trigonal Ag1 Rh1 S2 (P-3m1, no. 164)
functional: DFT (PBEsol)
bulk modulus K: 116 GPa

cubic In1 Li1 Nb1 Rh1 (F-43m, no. 216)
functional: PET-OMat-S (machine-learned potential)
bulk modulus K: 133 GPa

cubic Cu1 Lu1 Pd1 Sn1 (F-43m, no. 216)
functional: HSE12s
bulk modulus K: 107 GPa

tetragonal Bi1 Zr2 (I4/mmm, no. 139)
functional: PET-MAD-S 1.6 (machine-learned potential)
bulk modulus K: 89 GPa

orthorhombic ordered Ga0.2Al0.8N (Imm2, no. 44)
functional: DFT (PBEsol)
bulk modulus K: 198 GPa

orthorhombic Fe1 Hf1 Ti2 (Immm, no. 71)
functional: DFT (PBEsol)
bulk modulus K: 142 GPa

rhombohedral O2 Rb1 Tl1 (R-3m, no. 166)
functional: DFT (PBEsol)
bulk modulus K: 80 GPa

rock-salt CsBr
functional: DFT (LDA)
bulk modulus K: 17 GPa
measured: CsBr (CsCl structure, Pm-3m): bulk modulus 15.9 GPa (298 K, adiabatic)